Computed values

When Nb$_9$Ti$_4$ (I4/m) is calculated with DFT-r2SCAN, the magnetic moment is 0.00 μ_B/atom.
When MnCs$_2$Br$_4$F$_2$ (C2/m) is calculated with r2SCAN+U, the magnetic moment is 0.00 μ_B/atom.
We ran r2SCAN+rVV10 on TaNI$_2$ (Imm2) and found that its magnetic moment is 0.00 μ_B/atom.
We ran r2SCAN+rVV10 on AlGaCu$_2$Se$_4$ (I$\bar{4}$2m) and found that its magnetic moment is 0.00 μ_B/atom.
When Na2NiC2 (P-3m1) is calculated with DFT-r2SCAN, the magnetic moment is 0.00 μ_B/atom.
We ran r2SCAN+rVV10 on ReFe$_2$O$_6$ (P4$_2$/mnm) and found that its magnetic moment is 0.00 μ_B/atom.
When HPO$_3$ (Pbcm) is calculated with r2SCAN+D4, the magnetic moment is 0.00 μ_B/atom.
When NaRbS (P4/nmm) is calculated with r2SCAN+rVV10, the magnetic moment is 0.00 μ_B/atom.
When Zr3Ta2Ir3 (P63/mcm) is calculated with DFT-PBE, the magnetic moment is 0.00 μ_B/atom.
We ran r2SCAN+rVV10 on NaNdTe2 (I41/amd) (remark: 4f moments left out) and found that its magnetic moment is 0.00 μ_B/atom.
We ran DFT-r2SCAN on CsRb3Hg2F4 (P4mm) and found that its magnetic moment is 0.00 μ_B/atom.
We ran DFT-r2SCAN on VBaF$_4$ (Cmc2$_1$) and found that its magnetic moment is 0.00 μ_B/atom.
When TaZrN (P4/nmm) is calculated with DFT-r2SCAN, the magnetic moment is 0.00 μ_B/atom.
We ran DFT-r2SCAN on RhYB (P$\bar{6}$m2) and found that its magnetic moment is 0.00 μ_B/atom.
When K2BeF4 (F-43m) is calculated with DFT-HSE06, the magnetic moment is 0.00 μ_B/atom.
We ran DFT-r2SCAN on VYGe (I4/mmm) and found that its magnetic moment is 0.00 μ_B/atom.